First-principles data

formula  case  functional  remark  log₁₀ of the equilibrium fractional surface coverage of the undissociated molecule at 250 °C, reactions excluded
amorphous SiO$_2$ with a methylated surface, used as a model of SiOCH, having 2.8 Si-CH$_3$ and 1.4 OH per square nanometer  dicarbonyl(methylcyclopentadienyl)(nitrosyl)molybdenum adsorbed, supercell area 1.45 nm², p$_{gas}$ = 10 Pa  transition-state theory on optB88-vdW//r²SCAN+rVV10  not checked against measurements; one patch of a glass that a learned potential made; the slab may have a lower form  -5.5